Compound  Symmetry  Case  Functional  Remark  Result  experiment
TiNi2Sn  Fm-3m  (110) surface, 8.5 Å film  hybrid DFT (HSE06)  doubtful: it includes the strain energy of another functional's geometry  surface energy 1.74 J/m2  -
tetragonal AuAg<sub>4</sub>  I4/m  (110) surface, t<sub>film</sub> = 4.5 Å  hybrid DFT (HSE06)  -  density of states within about 0.2 eV of the Fermi level 0.179 states/eV per atom  -
delta-Ni<sub>2</sub>Al<sub>3</sub>  -  -  DFT (PBEsol)  -  density of states within about 0.4 eV of the Fermi level 0.287 states/eV per atom  -
monoclinic Pb<sub>5</sub>SnS<sub>4</sub>Se<sub>2</sub>  Pm  -  DFT (r2SCAN)  -  lattice constant a 6.017 Å; lattice constant b 6.042 Å; lattice constant c 9.578 Å  -
RuCuZn2  -  (110) film, about 8 Å thick, with Ag for the outermost Cu  AM05  -  density of states within about 0.2 eV of the Fermi level 0.500 states/eV per atom  -
hexagonal ZrPtAl  P-62c  point defect Xe<sub>i</sub><sup>×</sup>, 36-atom simulation cell  DFT (PBEsol)  doubtful: the average over energy may be far from the value at the Fermi level itself, and can even change the other way  density of states within about 0.4 eV of the Fermi level 0.464 states/eV per atom  -
L12 Pd3Sn  Pm-3m  Mn substituting for Sn, 1 in 8  SOGGA  doubtful  net spin moment of the cell 5.077 μB  -
MgLa2NbO6  R-3  (11-20) surface, 11.4 Å film  DFT (PBEsol)  -  electron affinity 3.09 eV  -
hexagonal alumina  P6<sub>3</sub>/mmc  (10-10) surface, t<sub>film</sub> = 5.2 Å  DFT-LDA  -  electron affinity 3.68 eV  Al2O3 (phase not stated): electron affinity 1 eV
Ni2PO5  Fddd  S substituting for P, 1 in 4  DFT (r2SCAN)  -  substitution energy 3.26 eV  -
monoclinic GaAlBAs<sub>3</sub>  Cm  point defect B<sub>i</sub><sup>×</sup>, 36-atom simulation cell  DD-r²SCANH  -  calculated gap between filled and empty levels 0.000 eV  -
tetragonal HfTiZnGa  I-4m2  (100) surface, t<sub>film</sub> = 8.2 Å  DFT (r2SCAN)  -  surface energy 1.77 J/m2  -
tetragonal Y<sub>5</sub>Cu<sub>4</sub>Al  P4/mmm  -  PET-OMat-S (machine-learned potential)  -  elastic constant C44 38.96 GPa; Poisson's ratio (Hill average) 0.294; longitudinal speed of sound in a polycrystal 4.423 km/s; transverse speed of sound in a polycrystal 2.388 km/s; elastic Debye temperature 285.6 K  -
AgCd2GaS4  I-42m  (100) surface, 8.6 Å film  hybrid DFT (HSE06)  -  ionization energy 6.86 eV  -
W2AlInO8  C2/c  -  AM05  -  density of states within about 0.4 eV of the Fermi level 0.415 states/eV per atom  -
hexagonal LaRh<sub>6</sub>Si<sub>3</sub>Sb  P-6m2  point defect V<sub>Si</sub><sup>×</sup>, 33-atom simulation cell  hybrid DFT (HSE06)  -  density of states within about 0.4 eV of the Fermi level 0.307 states/eV per atom  -
tetragonal germanium disulfide  I-42d  point defect Nb<sub>Ge</sub>, substitution level 1/10  evGW@r²SCAN  -  calculated gap between filled and empty levels 1.930 eV  -
Mg3Sc4Hf  P4/mmm  neutral Sc vacancy (next to 8 Mg and 4 Sc), 32-atom cell  r²SCAN+D3(BJ)-ATM  -  density of states within about 0.4 eV of the Fermi level 1.011 states/eV per atom  -
CsCl-type CaPd  Pm-3m  point defect B<sub>i</sub><sup>×</sup>, Ca-rich limit, 32-atom supercell  vdW-DF-cx  doubtful: it includes the strain energy of another functional's geometry  formation energy 1.39 eV  -
orthorhombic YTaN<sub>2</sub>O  Pmc2<sub>1</sub>  (010) surface, t<sub>film</sub> = 10.9 Å  SevenNet-0 (machine-learned potential)  -  surface energy 0.86 J/m2  -
rhombohedral Ba<sub>2</sub>PtNi  R3m  (11-20) surface, t<sub>film</sub> = 8.6 Å  DFT-LDA  -  calculated band gap 0.00 eV  -
monoclinic Nb<sub>2</sub>W<sub>2</sub>S<sub>5</sub>Te<sub>3</sub>  Cm  point defect Br<sub>S</sub> (site 2 of 5), substitution level 1/10  DFT-LDA  doubtful: the cells may differ in a second way, such as a distortion that only some of them made, so their differences needn't come from the stated change  density of states within about 0.4 eV of the Fermi level 0.378 states/eV per atom  -
tetragonal Au<sub>3</sub>Ag<sub>2</sub>  I4/mmm  point defect Ag<sub>Au</sub><sup>×</sup> (next to 8 Ag and 4 Au), Ag-rich limit, 25-atom supercell  PET-OMat-S (machine-learned potential)  -  formation energy -0.05 eV  -
monoclinic CuFeBr<sub>2</sub>I<sub>2</sub>  C2  point defect V<sub>I</sub><sup>×</sup>, 30-atom simulation cell  DFT (PBEsol)  not the ground state  net spin moment of the cell 24 μB; largest spin moment on one atom 3.496 μB  -